DFT results

When Mg6RhAg2 (P-3m1, trigonal) is calculated with r2SCAN, the C11 is 120 GPa, the C12 is 46.2 GPa, the C13 is 26.2 GPa, the C33 is 129 GPa, the C44 is 22.3 GPa and the C14 is -18.6 GPa.

When SmZrF7 (P21/c, monoclinic) is calculated with r2SCAN, the C44 is 61.4 GPa, the C55 is 44.3 GPa, the C66 is 35.3 GPa, the C15 is 20.5 GPa, the C25 is -17.3 GPa and the C35 is 0.4 GPa.